First-principles data

formula  symmetry  system  method  remark  result
silver hexachlororhenate (Ag2ReCl6)  Fm-3m  -  DFT (r2SCAN)  -  hole mass (harmonic mean over directions) 1.332 m_e; largest spin moment on one atom 2.453 μB; median energy of the optical transitions 7.027 eV
WMn2InB4  Pmmm  -  RPA@PBEsol  doubtful: it includes the strain energy of another functional's geometry  formation energy -0.2 eV per atom
Sr2NiSeO6  I4/m  constrained to the Sr2NiTeO6 lattice  r²SCAN+rVV10  -  magnetic moment 0.2 μB per atom
MgMnSe2  P4/mmm  at 10 GPa  PBEsol+DMFT  not the ground state  computed band gap 0.2 eV
Sc3CoSn3Ge2  P-62m  -  PET-OMat-S (machine-learned potential)  without LO-TO splitting  highest zone-center phonon 222 cm⁻¹
Ni3In2Te2  C2/m  +1% (100) biaxial strain  PET-OMAD-S (machine-learned potential)  -  volume 19 Å³ per atom
Hf6RhSn2  P-62m  -  SevenNet-0 (machine-learned potential)  without LO-TO splitting  highest zone-center phonon 143 cm⁻¹
BeCd3S4  I-42m  uniaxial strain ∥ [110]: +1%  PBEsol0  -  computed band gap 3.2 eV
Zn2PN3  Cmc21  uniaxial strain ∥ [100]: +1.2%  PET-OMAD-S (machine-learned potential)  -  energy relative to the unstrained cell 1.207 meV/atom; uniaxial stress, positive in tension 3.040 GPa
C8H18N2Te4  C2/m  -  HSE06+D3  -  computed band gap 1.3 eV
Pt2SbN3  P21  -  DFT (r2SCAN)  -  density of states within about 0.4 eV of the Fermi level 0.198 states/eV per atom
Ti2Mo5  I4/mmm  -  DFT-PBEsol  -  elastic constant C33 350.4 GPa; elastic constant C44 74.25 GPa; Poisson's ratio (Hill average) 0.319; longitudinal speed of sound in a polycrystal 6.189 km/s; transverse speed of sound in a polycrystal 3.189 km/s; elastic Debye temperature 428.6 K
C3H3IN2O3  P21/m  at 4.5 GPa  HSE06+D3(BJ)  without LO-TO splitting  highest zone-center phonon 3257 cm⁻¹
beta-TiCu3  -  -  DFT (r2SCAN)  -  density of states within about 0.4 eV of the Fermi level 0.562 states/eV per atom
face-centered cubic gold  -  uniaxial strain ∥ [110]: +2.4%  MS1  -  density of states within about 0.2 eV of the Fermi level 0.281 states/eV per atom; mean Fermi velocity 13.54 10⁵ m/s
Ag4CuNiSn2  Pm  uniaxial strain ∥ [100]: +0.5%  BLYP  doubtful: it relaxed to a cell whose proportions differ from the given one's by over 8%  volume 19 Å³ per atom